- hexagonal Na2Se2 (space group No. 194): HSE06+SOC intrinsic carrier concentration at 900 K 2.5e+16 cm^-3
- CaCu2Si2 (space group I4/mmm): r2SCAN+SOC (remark: The undoped crystal's own electrons and holes change the coefficient by 10 μV/K or more up to 10²¹ per cm³ at 300 K, up to 10²¹ at 600 K and up to 10²¹ at 900 K, and the second set's often at heavier doping and lower temperature too. Those values hang on the overlap, and on giving electrons and holes the same relaxation time. r2SCAN can close a real gap) intrinsic carrier concentration at 300 K 8.8e+21 cm^-3, intrinsic carrier concentration at 600 K 8.8e+21 cm^-3, intrinsic carrier concentration at 900 K 8.8e+21 cm^-3
- alpha-Mg3Bi2 (space group P-3m1): HSE06+SOC intrinsic carrier concentration at 300 K 1.2e+20 cm^-3, intrinsic carrier concentration at 600 K 1.4e+20 cm^-3, intrinsic carrier concentration at 900 K 1.7e+20 cm^-3
- cubic LiMg2Ga (space group No. 225): r2SCAN+SOC (remark: The undoped crystal's own electrons and holes change the coefficient by 10 μV/K or more up to 10²¹ per cm³ at 300 K, up to 10²¹ at 600 K and up to 10²¹ at 900 K, and the second set's often at heavier doping and lower temperature too. Those values, of which some even have their sign reversed, hang on the overlap, and on giving electrons and holes the same relaxation time. r2SCAN can close a real gap. HSE06 gives these bands no gap) intrinsic carrier concentration at 300 K 1.4e+21 cm^-3, intrinsic carrier concentration at 600 K 1.4e+21 cm^-3, intrinsic carrier concentration at 900 K 1.5e+21 cm^-3
- tetragonal KAuSe2 (space group No. 127): r2SCAN+SOC (remark: The undoped crystal's own electrons and holes change the coefficient by 10 μV/K or more up to 10¹⁹ per cm³ at 900 K, and the second set's often at heavier doping and lower temperature too. Those values, of which some even have their sign reversed, hang on the gap, and on giving electrons and holes the same relaxation time. r2SCAN usually makes a gap too narrow. HSE06 gives these bands a gap of 1.60 eV) intrinsic carrier concentration at 600 K 2.7e+16 cm^-3, intrinsic carrier concentration at 900 K 1.2e+18 cm^-3
- wurtzite-stannite Cu2ZnGeS4: r2SCAN+SOC (remark: The undoped crystal's own electrons and holes change the coefficient by 10 μV/K or more up to 10¹⁸ per cm³ at 900 K, and the second set's often at heavier doping and lower temperature too. Those values hang on the gap, and on giving electrons and holes the same relaxation time. r2SCAN usually makes a gap too narrow. HSE06 gives these bands a gap of 1.77 eV) intrinsic carrier concentration at 600 K 4.8e+15 cm^-3, intrinsic carrier concentration at 900 K 2.2e+17 cm^-3
- BaCu3InS4 (space group Ama2): r2SCAN+SOC (remark: The undoped crystal's own electrons and holes change the coefficient by 10 μV/K or more up to 10¹⁸ per cm³ at 900 K, and the second set's often at heavier doping and lower temperature too. Those values hang on the gap, and on giving electrons and holes the same relaxation time. r2SCAN usually makes a gap too narrow. HSE06 gives these bands a gap of 2.03 eV) intrinsic carrier concentration at 600 K 8.3e+14 cm^-3, intrinsic carrier concentration at 900 K 6.9e+16 cm^-3
- beta-FeSi2: HSE06+SOC intrinsic carrier concentration at 900 K 2.3e+16 cm^-3
- Cu2MgGeTe4 (space group I-42m): HSE06+SOC intrinsic carrier concentration at 600 K 3.7e+16 cm^-3, intrinsic carrier concentration at 900 K 8e+17 cm^-3
- cubic Nb3Sb2Te5 (space group No. 217): r2SCAN+SOC (remark: The undoped crystal's own electrons and holes change the coefficient by 10 μV/K or more up to 10¹⁹ per cm³ at 900 K, and the second set's often at heavier doping and lower temperature too. Those values hang on the gap, and on giving electrons and holes the same relaxation time. r2SCAN usually makes a gap too narrow. HSE06 gives these bands a gap of 1.17 eV) intrinsic carrier concentration at 600 K 2.4e+16 cm^-3, intrinsic carrier concentration at 900 K 1.2e+18 cm^-3
- hexagonal ZnO (space group No. 186): r2SCAN+SOC (remark: The undoped crystal's own electrons and holes change the coefficient by 10 μV/K or more up to 10¹⁸ per cm³ at 900 K, and the second set's often at heavier doping and lower temperature too. Those values hang on the gap, and on giving electrons and holes the same relaxation time. r2SCAN usually makes a gap too narrow. HSE06 gives these bands a gap of 2.45 eV) intrinsic carrier concentration at 900 K 5.3e+16 cm^-3
- NbO2 (space group P21/c): r2SCAN+SOC (remark: The undoped crystal's own electrons and holes change the coefficient by 10 μV/K or more up to 10¹⁸ per cm³ at 300 K, up to 10²⁰ at 600 K and up to 10²¹ at 900 K, and the second set's often at heavier doping and lower temperature too. Those values, of which some even have their sign reversed, hang on the gap, and on giving electrons and holes the same relaxation time. r2SCAN usually makes a gap too narrow. HSE06 gives these bands a gap of 0.99 eV) intrinsic carrier concentration at 300 K 2.9e+17 cm^-3, intrinsic carrier concentration at 600 K 3.1e+19 cm^-3, intrinsic carrier concentration at 900 K 1.7e+20 cm^-3
- monoclinic SrCuInS3 (space group No. 11): HSE06+SOC intrinsic carrier concentration at 900 K 3e+15 cm^-3
- monoclinic SrHg2Sn2 (space group No. 12): r2SCAN+SOC (remark: The undoped crystal's own electrons and holes change the coefficient by 10 μV/K or more up to 10²¹ per cm³ at 300 K, up to 10²¹ at 600 K and up to 10²¹ at 900 K, and the second set's often at heavier doping and lower temperature too. Those values, of which some even have their sign reversed, hang on the overlap, and on giving electrons and holes the same relaxation time. r2SCAN can close a real gap) intrinsic carrier concentration at 300 K 6.8e+20 cm^-3, intrinsic carrier concentration at 600 K 7.1e+20 cm^-3, intrinsic carrier concentration at 900 K 7.6e+20 cm^-3
- Li3RhH4 (space group Cmcm): HSE06+SOC intrinsic carrier concentration at 600 K 1.2e+16 cm^-3, intrinsic carrier concentration at 900 K 5.3e+17 cm^-3
- rock-salt PrN: DFT-HSE06 intrinsic carrier concentration at 300 K 5.2e+14 cm^-3, intrinsic carrier concentration at 600 K 3.2e+17 cm^-3, intrinsic carrier concentration at 900 K 3.9e+18 cm^-3
- Sr2ScTaS6 (space group P21/c): HSE06+SOC intrinsic carrier concentration at 900 K 5.5e+15 cm^-3
- orthorhombic Ca3GaAs3 (space group No. 62): HSE06+SOC intrinsic carrier concentration at 600 K 3.4e+15 cm^-3, intrinsic carrier concentration at 900 K 1.6e+17 cm^-3
- cubic Ga4As3P (space group No. 215): HSE06+SOC intrinsic carrier concentration at 900 K 1.1e+15 cm^-3
- orthorhombic ZrGeTe3Se (space group No. 36): r2SCAN+SOC (remark: The undoped crystal's own electrons and holes change the coefficient by 10 μV/K or more up to 10¹⁸ per cm³ at 600 K and up to 10¹⁹ at 900 K, and the second set's often at heavier doping and lower temperature too. Those values hang on the gap, and on giving electrons and holes the same relaxation time. r2SCAN usually makes a gap too narrow. HSE06 gives these bands a gap of 0.84 eV) intrinsic carrier concentration at 300 K 3.3e+14 cm^-3, intrinsic carrier concentration at 600 K 2.7e+17 cm^-3, intrinsic carrier concentration at 900 K 3.7e+18 cm^-3
- orthorhombic Ba2MgBi2 (space group No. 72): r2SCAN+SOC (remark: The undoped crystal's own electrons and holes change the coefficient by 10 μV/K or more up to 10¹⁸ per cm³ at 600 K and up to 10¹⁹ at 900 K, and the second set's often at heavier doping and lower temperature too. Those values hang on the gap, and on giving electrons and holes the same relaxation time. r2SCAN usually makes a gap too narrow. HSE06 gives these bands a gap of 0.51 eV) intrinsic carrier concentration at 300 K 4.2e+15 cm^-3, intrinsic carrier concentration at 600 K 8.7e+17 cm^-3, intrinsic carrier concentration at 900 K 7.7e+18 cm^-3
- tetragonal Zr2Pd2InSb (space group No. 122): r2SCAN+SOC (remark: The undoped crystal's own electrons and holes change the coefficient by 10 μV/K or more up to 10¹⁹ per cm³ at 600 K and up to 10²⁰ at 900 K, and the second set's often at heavier doping and lower temperature too. Those values, of which some even have their sign reversed, hang on the gap, and on giving electrons and holes the same relaxation time. HSE06 gives these bands a gap of 0.63 eV) intrinsic carrier concentration at 300 K 1.9e+15 cm^-3, intrinsic carrier concentration at 600 K 1.2e+18 cm^-3, intrinsic carrier concentration at 900 K 1.3e+19 cm^-3
- cubic Ba2ZnTeO6 (space group No. 225): r2SCAN+SOC intrinsic carrier concentration at 900 K 8.8e+15 cm^-3
- monoclinic As2Te5 (space group No. 12): HSE06+SOC intrinsic carrier concentration at 300 K 1.8e+19 cm^-3, intrinsic carrier concentration at 600 K 3.4e+19 cm^-3, intrinsic carrier concentration at 900 K 6.5e+19 cm^-3